DFT results

low-density a-InGaZnO4 model with ρ = 4.75 g·cm⁻³, O atom (neighbours Zn at 2.05 Å (which has 5 O), In at 2.18 Å (5 O), In at 2.21 Å (6 O), In at 2.31 Å (6 O)), defect-free, quenched sample 1, rearranged to a lower form, 1 eV broadening, energy scale calibrated to ZnO's measured peak by r²SCAN with half a core hole (remark: not checked against measurements; a learned potential made the glass) => oxygen K-edge photoabsorption cross section at peak 1 of 2 1.51 Mb, oxygen K-edge photoabsorption cross section at peak 2 of 2 0.90 Mb
amorphous indium gallium zinc oxide with an atomic ratio of In:Ga:Zn = 10:1:1, O atom (neighbours Zn at 1.98 Å (which has 4 O), Zn at 1.99 Å (5 O), In at 2.13 Å (5 O), In at 2.14 Å (5 O)), defect-free, quenched sample 4, 1 eV broadening, energy scale calibrated to ZnO's measured peak by r²SCAN with a full core hole (remark: not checked against measurements; a learned potential made the glass) => oxygen K-edge photoabsorption cross section at peak 1 of 4 1.07 Mb, oxygen K-edge photoabsorption cross section at peak 2 of 4 0.54 Mb, photoabsorption cross-section σ at the 3rd of 4 O K-edge peaks 0.51 Mb, O K-edge absorption cross section at the 4th of 4 peaks 0.66 Mb
amorphous indium gallium oxide with an atomic In:Ga ratio of 1:1, O atom (neighbours Ga at 1.85 Å (which has 5 O), In at 2.02 Å (6 O), In at 2.22 Å (6 O)), defect-free, quenched sample 2, 1 eV broadening, energy scale calibrated to ZnO's measured peak by r²SCAN with a full core hole (remark: not checked against measurements; a learned potential made the glass) => oxygen K-edge photoabsorption cross section at peak 1 of 5 0.74 Mb, oxygen K-edge photoabsorption cross section at peak 2 of 5 0.89 Mb, photoabsorption cross-section σ at the 3rd of 5 O K-edge peaks 0.58 Mb, O K-edge absorption cross section at the 4th of 5 peaks 0.80 Mb, O K-edge absorption cross section at the 5th of 5 peaks 0.40 Mb
amorphous indium gallium zinc oxide with an atomic ratio of In:Ga:Zn = 2:1:1, O atom (of a hydroxyl; neighbours In at 2.20 Å (which has 5 O), In at 2.27 Å (6 O), In at 2.42 Å (6 O); H at 0.970 Å; 0.97 Å from the defect) at interstitial H (charge +1; as a hydroxyl; nearest metals In at 2.6 Å, In at 2.7 Å, In at 2.7 Å, Zn at 2.8 Å and Ga at 3.2 Å), 1 eV broadening, energy scale calibrated to ZnO's measured peak by r²SCAN with half a core hole (remark: not checked against measurements; a learned potential made the glass) => oxygen K-edge photoabsorption cross section at peak 1 of 4 1.14 Mb, oxygen K-edge photoabsorption cross section at peak 2 of 4 0.81 Mb, photoabsorption cross-section σ at the 3rd of 4 O K-edge peaks 1.00 Mb, O K-edge absorption cross section at the 4th of 4 peaks 0.61 Mb
amorphous In-Zn oxide (In:Zn = 1:1), O atom (neighbours In at 2.05 Å (which has 5 O), In at 2.05 Å (5 O), In at 2.08 Å (6 O)), defect-free, quenched sample 2, 1 eV broadening, energy scale calibrated to ZnO's measured peak by r²SCAN with a full core hole (remark: not checked against measurements; a learned potential made the glass) => oxygen K-edge photoabsorption cross section at peak 1 of 3 0.84 Mb, oxygen K-edge photoabsorption cross section at peak 2 of 3 0.83 Mb, photoabsorption cross-section σ at the 3rd of 3 O K-edge peaks 0.40 Mb
amorphous indium gallium zinc oxide with an atomic ratio of In:Ga:Zn = 1:3:6, O atom (neighbours Zn at 1.86 Å (which has 3 O), Ga at 1.89 Å (4 O), Zn at 1.95 Å (3 O), Zn at 2.17 Å (3 O); 2.7 Å from the defect) at an O vacancy (charge 0; the missing O was bonded to 1 Ga and 2 Zn; nearest metals Zn at 1.6 Å, Ga at 1.6 Å, Zn at 2.2 Å, Zn at 2.6 Å and Ga at 3.3 Å), 1 eV broadening, energy scale calibrated to ZnO's measured peak by r²SCAN with half a core hole (remark: not checked against measurements; a learned potential made the glass) => oxygen K-edge photoabsorption cross section at peak 1 of 4 1.23 Mb, oxygen K-edge photoabsorption cross section at peak 2 of 4 0.87 Mb, photoabsorption cross-section σ at the 3rd of 4 O K-edge peaks 0.79 Mb, O K-edge absorption cross section at the 4th of 4 peaks 0.59 Mb
amorphous indium gallium zinc oxide with an atomic ratio of In:Ga:Zn = 3:1:2, O atom (neighbours Ga at 1.84 Å (which has 4 O), Zn at 1.95 Å (5 O), Zn at 2.04 Å (4 O), In at 2.15 Å (6 O)), defect-free, quenched sample 2, rearranged to a lower form, 1 eV broadening, energy scale calibrated to ZnO's measured peak by r²SCAN with a full core hole (remark: not checked against measurements; a learned potential made the glass) => oxygen K-edge photoabsorption cross section at peak 1 of 3 1.23 Mb, oxygen K-edge photoabsorption cross section at peak 2 of 3 0.77 Mb, photoabsorption cross-section σ at the 3rd of 3 O K-edge peaks 0.49 Mb
amorphous indium gallium zinc oxide with an atomic ratio of In:Ga:Zn = 2:1:2, O atom (neighbours Ga at 1.85 Å (which has 5 O), In at 2.08 Å (5 O), In at 2.24 Å (6 O), Zn at 2.31 Å (5 O)), defect-free, quenched sample 2, 1 eV broadening, energy scale calibrated to ZnO's measured peak by LAK with a full core hole on r²SCAN geometries (remark: not checked against measurements; a learned potential made the glass) => oxygen K-edge photoabsorption cross section at peak 1 of 4 0.80 Mb, oxygen K-edge photoabsorption cross section at peak 2 of 4 0.87 Mb, photoabsorption cross-section σ at the 3rd of 4 O K-edge peaks 0.88 Mb, O K-edge absorption cross section at the 4th of 4 peaks 0.36 Mb
amorphous In-Ga-Zn oxide (In:Ga:Zn = 1:1:2), O atom (neighbours Zn at 1.95 Å (which has 5 O), Zn at 1.99 Å (4 O), In at 2.10 Å (5 O), Zn at 2.12 Å (4 O)), defect-free, quenched sample 3, 1 eV broadening, energy scale calibrated to ZnO's measured peak by r²SCAN with a full core hole (remark: not checked against measurements; a learned potential made the glass) => oxygen K-edge photoabsorption cross section at peak 1 of 3 1.20 Mb, oxygen K-edge photoabsorption cross section at peak 2 of 3 0.52 Mb, photoabsorption cross-section σ at the 3rd of 3 O K-edge peaks 0.44 Mb
amorphous In-Zn oxide (In:Zn = 1:3), mean spectrum of 32 random O atoms, defect-free, 1 eV broadening, energy scale calibrated to ZnO's measured peak by LAK with a full core hole on r²SCAN geometries (remark: not checked against measurements; a learned potential made the glass) => O K-edge peak absorption cross section (single peak) 0.92 Mb
amorphous indium gallium zinc oxide with an atomic ratio of In:Ga:Zn = 5:1:6, O atom (neighbours Zn at 1.93 Å (which has 4 O), In at 2.08 Å (5 O), In at 2.19 Å (6 O)), defect-free, quenched sample 3, 1 eV broadening, energy scale calibrated to ZnO's measured peak by LAK with a full core hole on r²SCAN geometries (remark: not checked against measurements; a learned potential made the glass) => oxygen K-edge photoabsorption cross section at peak 1 of 4 0.63 Mb, oxygen K-edge photoabsorption cross section at peak 2 of 4 0.62 Mb, photoabsorption cross-section σ at the 3rd of 4 O K-edge peaks 0.77 Mb, O K-edge absorption cross section at the 4th of 4 peaks 0.45 Mb
amorphous In-Ga-Zn oxide (In:Ga:Zn = 4:2:3), O atom (neighbours In at 2.04 Å (which has 5 O), In at 2.08 Å (5 O), In at 2.15 Å (6 O)), defect-free, quenched sample 3, rearranged to a lower form, 1 eV broadening, energy scale calibrated to ZnO's measured peak by r²SCAN with a full core hole (remark: not checked against measurements; a learned potential made the glass) => oxygen K-edge photoabsorption cross section at peak 1 of 2 0.95 Mb, oxygen K-edge photoabsorption cross section at peak 2 of 2 0.79 Mb
amorphous Ga2O3, O atom (neighbours Ga at 1.83 Å (which has 5 O), Ga at 1.83 Å (5 O), Ga at 1.95 Å (5 O)), defect-free, quenched sample 1, 1 eV broadening, energy scale calibrated to ZnO's measured peak by r²SCAN with a full core hole (remark: not checked against measurements; a learned potential made the glass) => oxygen K-edge photoabsorption cross section at peak 1 of 4 1.23 Mb, oxygen K-edge photoabsorption cross section at peak 2 of 4 0.75 Mb, photoabsorption cross-section σ at the 3rd of 4 O K-edge peaks 0.73 Mb, O K-edge absorption cross section at the 4th of 4 peaks 0.52 Mb
amorphous In-Ga-Zn oxide (In:Ga:Zn = 1:2:1), O atom (of a hydroxyl; neighbours In at 2.21 Å (which has 6 O), In at 2.25 Å (5 O); H at 0.977 Å; 0.98 Å from the defect) at interstitial H (charge +1; as a hydroxyl; nearest metals Ga at 2.4 Å, In at 2.6 Å, In at 2.7 Å, In at 2.9 Å and In at 3.0 Å), 1 eV broadening, energy scale calibrated to ZnO's measured peak by r²SCAN with half a core hole (remark: not checked against measurements; a learned potential made the glass) => oxygen K-edge photoabsorption cross section at peak 1 of 3 0.93 Mb, oxygen K-edge photoabsorption cross section at peak 2 of 3 0.79 Mb, photoabsorption cross-section σ at the 3rd of 3 O K-edge peaks 1.22 Mb
amorphous In-Ga-Zn oxide (In:Ga:Zn = 5:1:3), O atom (neighbours Ga at 1.86 Å (which has 4 O), Zn at 1.96 Å (4 O), In at 2.22 Å (6 O), In at 2.41 Å (6 O)), defect-free, quenched sample 4, 1 eV broadening, energy scale calibrated to ZnO's measured peak by r²SCAN with half a core hole (remark: not checked against measurements; a learned potential made the glass) => oxygen K-edge photoabsorption cross section at peak 1 of 3 0.99 Mb, oxygen K-edge photoabsorption cross section at peak 2 of 3 1.33 Mb, photoabsorption cross-section σ at the 3rd of 3 O K-edge peaks 0.41 Mb
amorphous indium gallium oxide with an atomic In:Ga ratio of 3:1, O atom (neighbours Ga at 1.82 Å (which has 4 O), Ga at 1.91 Å (5 O), In at 2.15 Å (6 O)), defect-free, quenched sample 4, 1 eV broadening, energy scale calibrated to ZnO's measured peak by r²SCAN with half a core hole (remark: not checked against measurements; a learned potential made the glass) => oxygen K-edge photoabsorption cross section at peak 1 of 3 1.02 Mb, oxygen K-edge photoabsorption cross section at peak 2 of 3 1.06 Mb, photoabsorption cross-section σ at the 3rd of 3 O K-edge peaks 0.88 Mb
amorphous indium gallium zinc oxide with an atomic ratio of In:Ga:Zn = 1:1:4, O atom (neighbours Zn at 1.93 Å (which has 4 O), Zn at 1.96 Å (4 O), Zn at 1.97 Å (4 O), Zn at 2.03 Å (4 O)), defect-free, quenched sample 4, rearranged to a lower form, 1 eV broadening, energy scale calibrated to ZnO's measured peak by LAK with a full core hole on r²SCAN geometries (remark: not checked against measurements; a learned potential made the glass) => oxygen K-edge photoabsorption cross section at peak 1 of 3 1.16 Mb, oxygen K-edge photoabsorption cross section at peak 2 of 3 0.51 Mb, photoabsorption cross-section σ at the 3rd of 3 O K-edge peaks 0.38 Mb
amorphous In-Ga-Zn oxide (In:Ga:Zn = 3:1:1), O atom (of a hydroxyl; neighbours In at 2.12 Å (which has 7 O), In at 2.18 Å (6 O); H at 0.992 Å; 0.99 Å from the defect) at interstitial H (charge +1; as a hydroxyl; nearest metals In at 2.4 Å, In at 2.8 Å, Zn at 2.8 Å, In at 2.8 Å and In at 2.9 Å), 1 eV broadening, energy scale calibrated to ZnO's measured peak by r²SCAN with half a core hole (remark: not checked against measurements; a learned potential made the glass) => oxygen K-edge photoabsorption cross section at peak 1 of 4 0.67 Mb, oxygen K-edge photoabsorption cross section at peak 2 of 4 0.71 Mb, photoabsorption cross-section σ at the 3rd of 4 O K-edge peaks 0.85 Mb, O K-edge absorption cross section at the 4th of 4 peaks 1.23 Mb